Calculated properties

[r²SCAN+rVV10] AlN in the amorphous state, reaction Al-N + H2 → Al-H + H-N of one molecule with one Al-N bond, at one 1.97 Å bond picked as typical, with the attacked Al bonded to 4 N, and the leaving N to 4 Al at angles of 89°, 107° and 112° to the bond, with the molecule beside it, before it reacts (remark: a learned potential made the glass): Bader charge on the attacked Al atom = 2.41 e, atoms-in-molecules (AIM) net charge of the leaving nitrogen = -2.38 e, net Bader charge on the reacting molecule's attacking H = -0.03 e, transferred-H Bader charge = -0.08 e
[G0W0@r²SCAN + r²SCAN relaxation energies] c-BN, tantalum in an interstitial position (remark: a lower state may be missing; not converged with the cell's size; spin-orbit coupling matters here, and is left out; less sure for a partly filled d or f shell; an unsure finite-size correction; a charge may not be stable; the host's gap may be too narrow; not checked against measurements): trap level Et − Ev (2+/+) = 2.27 eV
[HSE06] monoclinic HfO2 (space group P21/c), cadmium-on-hafnium substitution, in its lowest form at each charge (remark: not checked against measurements): minimum principal component of the elastic dipole tensor for q = 0 (positive = expansive) = 3.9 eV, second-largest principal component of the elastic dipole tensor for charge state 0 (positive if the defect expands the lattice) = 11.9 eV, highest principal component of the elastic dipole tensor, P_max (charge state 0, positive for expansion of the host) = 15.2 eV
[r2SCAN] Si, substitutional germanium impurity next to sodium in an interstitial position, charge +1 (remark: such values missed their lab check; one k-point can split like atoms by about 0.3 eV; the frozen core may make Si's shifts 10 to 20% too large): Si 2p binding-energy shift from the defect-free crystal in the initial-state approximation (average of 3 atoms 2.3 Å from the defect center) = 0.47 eV, Si 2p binding-energy shift from the defect-free crystal in the initial-state approximation (average of 3 atoms 3.2 Å from the defect center) = 0.55 eV, Si 2p EB(defective) − EB(pristine) in the initial-state picture for an atom 3.6 Å from the defect centre = 0.37 eV, Si 2p binding-energy shift from the defect-free crystal in the initial-state approximation (average of 3 atoms 3.7 Å from the defect center) = 0.44 eV, Si 2p EB(defective) − EB(pristine) in the initial-state picture for an atom 4.0 Å from the defect centre = 0.24 eV, Si 2p binding-energy shift from the defect-free crystal in the initial-state approximation (average of 3 atoms 4.8 Å from the defect center) = 0.22 eV
[LDA] wurtzite-structure AlN with an overall cation-site Sc fraction of 41.7% and the dopants filling adjacent cation layers along c in turn, stress-free, Al28Sc20N48 cell (remark: the same calculation in r2SCAN+rVV10 missed its lab check): piezoelectric coupling coefficient kt^2 = 13.9 %
[r²SCAN+rVV10//rev-vdW-DF2] CH3NH2* on Co/Si-terminated CoSi2(110) (remark: the same calculation in rev-vdW-DF2 missed its lab check on binding energies): harmonic Gibbs free energy of adsorption at 10 Pa and 200 °C = -0.05 eV, harmonic Gibbs free energy of adsorption at 10 Pa and 300 °C = 0.19 eV, harmonic Gibbs free energy of adsorption at 10 Pa and 400 °C = 0.44 eV
[HSE06] Ca3TlN (space group Pm-3m), r2SCAN structure: ballistic conductance per unit area across the (001) plane = 0.332 ×10¹⁵ S/m², ballistic conductance per unit area across the (110) plane = 0.433 ×10¹⁵ S/m², ballistic conductance per unit area across the (111) plane = 0.501 ×10¹⁵ S/m²
[r²SCAN+rVV10] B1-phase Al0.83Sc0.17N with Lu occupying 4.17% of cation sites, stress-free, one quasi-random Al38Sc8Lu2N48 cell: mean Bader net atomic charge on aluminum = 2.53 e, mean Bader net atomic charge on scandium = 1.89 e, mean Bader net atomic charge on lutetium = 1.94 e, mean Bader net atomic charge on nitrogen = -2.40 e
[HSE06 on r²SCAN+rVV10 geometries] antiparallel bilayer of boron phosphide on WS2 in AbA Ba stacking, sites lettered from the bottom, anions in capitals, strained to a common lattice (remark: not checked against measurements): VBM at K relative to the vacuum level above = -5.439 eV, fraction of the VBM probability density in layer 1 from the bottom = 1 %, fraction of the VBM probability density in layer 2 from the bottom = 99 %, E_CBM at K w.r.t. the vacuum above the top surface = -4.088 eV, layer 1 contribution to the CBM (layers counted from the bottom) = 4 %, layer 2 contribution to the CBM (layers counted from the bottom) = 96 %
[r2SCAN] polar orthorhombic (Pca21) ZrO2 with Dy on 6.25% of the cation sites and compensating vacancies on 1.56% of the O sites, stress-free, one quasi-random Zr30Dy2O63 cell, single domain, axis 1 the long one and 3 along the polarization as counted from fluorite (remark: not checked against measurements): piezoelectric tensor component d33 = -1.8 pm/V, piezoelectric tensor component d31 = -2.7 pm/V, piezoelectric tensor component d32 = -3.2 pm/V, piezoelectric tensor component d15 = -3.3 pm/V, piezoelectric tensor component d24 = 8.9 pm/V, substrate-clamped piezoelectric response d33,f along c = -3.63 pm/V
[r²SCAN+rVV10] orthorhombic (Pca2_1) Hf0.5Zr0.5O2(001) ferroelectric capacitor with W(110) electrodes at zero bias, 8 cation planes thick, ordered alloy, bcc W strained to fit the film, abrupt single-domain model, polarization counted from cubic fluorite, with 1/2 O removed for each outermost cation at its top interface, polarized toward the top interface, at the interface that the polarization points away from (remark: not checked against measurements): vertical distance between the outermost film cations and the electrode's surface plane = 2.78 angstrom, Δz_buckling (first electrode layer) = 0.23 angstrom, areal Bader charge density of the nearer half of the electrode = 3.09 e/nm², mean O Bader charge (outermost O sites of the film) = -1.26 e, maximum vertical offset Δz of the film's O from its outermost cations (positive toward the electrode) = 1.47 angstrom
[harmonic transition-state theory on r²SCAN+rVV10//rev-vdW-DF2] the reaction RuCl2(CO)3* + Zn* → RuCl(CO)3* + ZnCl* on Ru(0001) (remark: the same calculation in rev-vdW-DF2 missed its lab check on barriers; only an estimate, as no saddle converged): base-10 logarithm of the per-site forward rate constant in s⁻¹ at 200 °C and unit coverages = 8.4, base-10 logarithm of the per-site forward rate constant in s⁻¹ at 300 °C and unit coverages = 9.1, base-10 logarithm of the per-site forward rate constant in s⁻¹ at 400 °C and unit coverages = 9.7, log10 of the site-normalized backward rate constant in s⁻¹ at unit coverages, 300 °C = 5.9
[r²SCAN+rVV10] R3c-LiNbO3, 180° wall on (10-10), the X wall, at +2% biaxial strain across the polar axis (remark: not checked against measurements): ΔP across the domain wall = 158.5 μC/cm², interfacial expansion normal to the DW = -1 pm, largest Bloch-like polar displacement in the wall = 0.000 Å
[HSE06+D3(BJ)//r²SCAN+rVV10] Cu/1T-SnS2 monolayer (single adatom) (remark: the same calculation in r2SCAN+rVV10 missed its lab check on metal adatoms): Ead, free-atom reference (negative for exothermic adsorption) = -2.664 eV
[ωB97M-V//ωB97X-D3(BJ)] gaseous Rh(allyl)(CO), name: (allyl)(carbonyl)rhodium: C 2p character of the added electron's orbital in the geometry-optimised anion = 37 %, Rh 5s character of the added electron's orbital in the geometry-optimised anion = 26 %, Rh 4d character of the added electron's orbital in the geometry-optimised anion = 25 %, O 2p character of the added electron's orbital in the geometry-optimised anion = 4 %, fraction of the relaxed anion's excess-electron orbital outside the occupied free-atom shells = 6 %, RMS radius of the excess-electron orbital in the relaxed anion = 2.1 angstrom
[harmonic transition-state theory on RPBE//rev-vdW-DF2] conversion of RhCl(CO)2* + H* to Rh(CO)2* + HCl* on the Si-terminated (011) slab of RhSi in the MnP structure (unit cell with b < a < c): base-10 logarithm of the per-site forward rate constant in s⁻¹ at 200 °C and unit coverages = 5.3, base-10 logarithm of the per-site forward rate constant in s⁻¹ at 300 °C and unit coverages = 7.0, base-10 logarithm of the per-site forward rate constant in s⁻¹ at 400 °C and unit coverages = 8.2, log10 of the site-normalized backward rate constant in s⁻¹ at unit coverages, 300 °C = 8.1